First-principles data

[DFT-PBEsol] Na2Se5Si2 (Cmcm, #63): computed largest gap near EF = 2.427 eV, computed energy separation between the highest filled and lowest empty states = 2.427 eV
[HSE06@PBE] rhombohedral perovskite potassium niobium oxide: computed largest gap near EF = 4.267 eV, computed energy separation between the highest filled and lowest empty states = 4.267 eV
[rSCAN] AlCdInO4 (R3m, #160), Cl_O defect (site 4 of 4), 1 of 16 replaced: computed largest gap near EF = 1.293 eV, computed energy separation between the highest filled and lowest empty states = 0.000 eV
[DFT-r2SCAN] CaMgO3Zn (P3m1, #156): computed largest gap near EF = 2.307 eV, computed energy separation between the highest filled and lowest empty states = 2.307 eV
[DFT-PBE] SnGeS4, neutral Ge vacancy in a sheet, 24-atom cell: computed largest gap near EF = 0.681 eV, computed energy separation between the highest filled and lowest empty states = 0.513 eV
[PBE0] antiperovskite ClNa3O, S_Cl defect, 1 of 8 replaced (remark: doubtful: the k-mesh, or the interpolation on it, may be too coarse): computed largest gap near EF = 3.143 eV, computed energy separation between the highest filled and lowest empty states = 1.154 eV
[DFT-HSE06] ordered Sc0.8Al0.2N (C2/m, #12), V_Sc (q = 0) defect (site 1 of 2), cell size N_atoms = 30 (remark: doubtful: the moment doesn't fit the electron count, so bands are partly filled on this k-mesh): computed largest gap near EF = 1.389 eV, computed energy separation between the highest filled and lowest empty states = 0.000 eV, total magnetic moment per cell = 2.249 μ_B, max. atomic spin moment ms = 0.382 μ_B
[HSE06@PBE] MgInAlO4 (R3m), neutral O interstitial, 28-atom cell: computed largest gap near EF = 3.926 eV, computed energy separation between the highest filled and lowest empty states = 3.926 eV